With DD-r2SCAN + one-dimensional multiphonon theory with HSE06 coupling, we obtain for La on Al's site next to a vacancy of O in alpha-Al2O3 (R-3c) (net spin 1 μB at charge +3 and 0 μB at charge +2) (remark: the repulsion is overstated; such values missed their lab check badly, and real capture can be far faster) a direct multiphonon capture cross-section at 300 K (hole capture at charge +2) of 6.6e-21 cm².

With HSE06 + one-dimensional multiphonon theory, we obtain for a C substitutional on O complexed with a H interstitial defect (C_O–Hᵢ) in β-gallium sesquioxide (C2/m) (on O bonded to 3 Ga at 1.91 Å on average, magnetization 0 μB per cell at charge +3 and 1 μB per cell at charge +2, not the lowest-energy form at charge +3) (remark: it has rearranged away from the named sites; one charge is never the lowest (negative U); the host also self-traps holes; the repulsion is overstated; such values missed their lab check badly, and real capture can be far faster) a direct multiphonon capture cross-section at 300 K (hole capture at charge +2) of 4e-23 cm², a direct multiphonon capture cross-section at 450 K (hole capture at charge +2) of 6.4e-22 cm², a direct multiphonon capture coefficient at 300 K (hole capture at charge +2) of 2.4e-16 cm³/s and an activation energy of the capture cross-section near 300 K (hole capture at charge +2) of 0.19 eV.

Calculations on an Al substitutional on Ga complexed with a Li substitutional on Zn (AlGa–LiZn) in indium gallium zinc oxide (P2/m) (cation-ordered cell, M = 2 μB at charge +1, M = 1 μB at charge 0) with HSE06 + one-dimensional multiphonon theory (remark: the pair isn't bound at some charges; the carrier changes its orbital on the way; from an extrapolated curve; other routes probably dominate; such values missed their lab check badly, and real capture can be far faster) yield a direct multiphonon capture cross-section at 300 K (electron capture at charge +1) of 7.1e-23 cm², a direct multiphonon capture cross-section at 150 K (electron capture at charge +1) of 2.6e-24 cm², a direct multiphonon capture cross-section at 450 K (electron capture at charge +1) of 1.1e-21 cm², a direct multiphonon capture coefficient at 300 K (electron capture at charge +1) of 1.7e-15 cm³/s and an activation energy of the capture cross-section near 300 K (electron capture at charge +1) of 0.17 eV.

Calculations on a native Si interstitial (Siᵢ) in diamond cubic elemental silicon (total magnetic moment 1 μB for q = +1 and 0 μB for q = 0, metastable configuration at q = 0) with HSE06 + one-dimensional multiphonon theory (remark: one charge is never the lowest (negative U); one vibration describes it poorly; from an extrapolated curve; such values missed their lab check badly, and real capture can be far faster) yield a direct multiphonon capture cross-section at 300 K (electron capture at charge +1) of 2.6e-14 cm², a direct multiphonon capture cross-section at 150 K (electron capture at charge +1) of 9e-15 cm², a direct multiphonon capture coefficient at 300 K (electron capture at charge +1) of 5.3e-07 cm³/s, an activation energy of the capture cross-section near 300 K (electron capture at charge +1) of 0.04 eV, a direct multiphonon capture cross-section at 300 K (hole capture at charge 0) of 1.2e-15 cm² and a direct multiphonon capture cross-section at 150 K (hole capture at charge 0) of 4.6e-16 cm².

With r2SCAN + one-dimensional multiphonon theory with HSE06 coupling, we obtain for a Li substitutional on Ga complexed with a S substitutional on N (LiGa–SN) in wurtzite gallium mononitride (P6₃mc) (net magnetization 1 μB (q = 0), 0 μB (q = -1)) (remark: from an extrapolated curve; near or past the s-wave limit, so it only shows fast capture; such values missed their lab check badly, and real capture can be far faster) a direct multiphonon capture cross-section at 300 K (hole capture at charge -1) of 5.5e-13 cm².

Calculations on a N substitutional on O complexed with a vacancy on the O sublattice (NO–VO) in cubic diindium trioxide (total magnetic moment 1 μB for q = +2 and 0 μB for q = +1, metastable configuration at q = +2) with r2SCAN + one-dimensional multiphonon theory with HSE06 coupling (remark: one charge is never the lowest (negative U); other routes probably dominate; such values missed their lab check badly, and real capture can be far faster) yield a direct multiphonon capture cross-section at 300 K (electron capture at charge +2) of 1.5e-16 cm².

Calculations on Se on O's site in monoclinic ZrO2 (P21/c) (on the O site with 3 Zr neighbours at a mean 2.09 Å, net spin 0 μB at charge +2 and 1 μB at charge +1, in a metastable form at charge +2) with HISS + one-dimensional multiphonon theory with HSE06 coupling (remark: it has rearranged away from the named sites; one charge is never the lowest (negative U); the host also self-traps holes; depends on where the coupling is taken; such values missed their lab check badly, and real capture can be far faster) yield a direct multiphonon capture cross-section at 300 K (hole capture at charge +1) of 1.3e-19 cm².

With HISS + one-dimensional multiphonon theory with HSE06 coupling, we obtain for a vacancy on the Si sublattice (VSi) in zircon-type ZrSiO₄ (total magnetic moment 1 μB for q = -1 and 0 μB for q = -2, metastable configuration at q = -2) (remark: one charge is never the lowest (negative U); one vibration describes it poorly; the repulsion is overstated; depends on where the coupling is taken; such values missed their lab check badly, and real capture can be far faster) a direct multiphonon capture cross-section at 300 K (electron capture at charge -1) of 1.3e-20 cm².

Calculations on a Si substitutional on Hf complexed with a vacancy on the O sublattice (SiHf–VO) in monoclinic hafnium(IV) oxide (at the O site with 3 Hf neighbors (average distance 2.08 Å), spin moment 0 μB in the +2 charge state and 1 μB in the +1 charge state) with r2SCAN + one-dimensional multiphonon theory with HSE06 coupling (remark: one charge is never the lowest (negative U); other routes probably dominate; such values missed their lab check badly, and real capture can be far faster) yield a direct multiphonon capture cross-section at 300 K (electron capture at charge +2) of 4.3e-15 cm².

With HSE06 + one-dimensional multiphonon theory, we obtain for Ti on Si's site next to a vacancy of Si in 4H-SiC (P63mc) (on the hexagonal site of Si and the quasi-cubic site of Si, net spin 2 μB at charge -2 and 1 μB at charge -3) (remark: from an extrapolated curve; such values missed their lab check badly, and real capture can be far faster) a direct multiphonon capture cross-section at 300 K (electron capture at charge -2) of 9.2e-20 cm², a direct multiphonon capture cross-section at 150 K (electron capture at charge -2) of 7.6e-21 cm², a direct multiphonon capture cross-section at 450 K (electron capture at charge -2) of 3e-19 cm², a direct multiphonon capture coefficient at 300 K (electron capture at charge -2) of 1.8e-12 cm³/s and an activation energy of the capture cross-section near 300 K (electron capture at charge -2) of 0.08 eV.

With HISS + one-dimensional multiphonon theory with HSE06 coupling, we obtain for Ga on Si's site next to Zr on Si's site in α-quartz SiO2 (P3221) (net spin 1 μB at charge 0 and 0 μB at charge -1) (remark: the pair isn't bound at some charges; from an extrapolated curve; near or past the s-wave limit, so it only shows fast capture; depends on where the coupling is taken; such values missed their lab check badly, and real capture can be far faster) a direct multiphonon capture cross-section at 300 K (hole capture at charge -1) of 2.2e-14 cm².

With HISS + one-dimensional multiphonon theory with HSE06 coupling, we obtain for a Rh substitutional on Ga (RhGa) in zinc-blende gallium monophosphide (total magnetic moment 2 μB for q = 0 and 3 μB for q = -1, metastable configuration at q = 0) (remark: from an extrapolated curve; other routes probably dominate; such values missed their lab check badly, and real capture can be far faster) a direct multiphonon capture cross-section at 300 K (hole capture at charge -1) of 3.2e-21 cm².

Calculations on a H interstitial defect (Hᵢ) in rutile titanium(IV) oxide (net magnetization 0 μB (q = +1), 1 μB (q = 0)) with HISS + one-dimensional multiphonon theory with HSE06 coupling (remark: depends on the cell's size; from an extrapolated curve; other routes probably dominate; such values missed their lab check badly, and real capture can be far faster) yield a direct multiphonon capture cross-section at 300 K (electron capture at charge +1) of 2.9e-16 cm².

With r2SCAN + one-dimensional multiphonon theory with HSE06 coupling, we obtain for an O substitutional on N complexed with a H interstitial defect (O_N–Hᵢ) in wurtzite aluminium nitride (net magnetization 1 μB (q = +1), 0 μB (q = 0)) (remark: one charge is never the lowest (negative U); such values missed their lab check badly, and real capture can be far faster) a direct multiphonon capture cross-section at 300 K (hole capture at charge 0) of 2.6e-15 cm².

With HSE06 + one-dimensional multiphonon theory, we obtain for a vacancy on the As sublattice (VAs) in B3 aluminium arsenide (net magnetization 0 μB (q = +1), 1 μB (q = 0)) (remark: one charge is never the lowest (negative U); the carrier changes its orbital on the way; from an extrapolated curve; such values missed their lab check badly, and real capture can be far faster) a direct multiphonon capture cross-section at 300 K (hole capture at charge 0) of 9.5e-19 cm², a direct multiphonon capture cross-section at 150 K (hole capture at charge 0) of 4.6e-21 cm², a direct multiphonon capture cross-section at 450 K (hole capture at charge 0) of 1.3e-17 cm², a direct multiphonon capture coefficient at 300 K (hole capture at charge 0) of 1.1e-11 cm³/s and an activation energy of the capture cross-section near 300 K (hole capture at charge 0) of 0.19 eV.

Calculations on Ge on Hf's site in HfZrO4 (Pc) (net spin 1 μB at charge -1 and 0 μB at charge -2) with r2SCAN + one-dimensional multiphonon theory with HSE06 coupling (remark: one charge is never the lowest (negative U); the host also self-traps holes; other routes probably dominate; such values missed their lab check badly, and real capture can be far faster) yield a direct multiphonon capture cross-section at 300 K (hole capture at charge -2) of 6.9e-21 cm².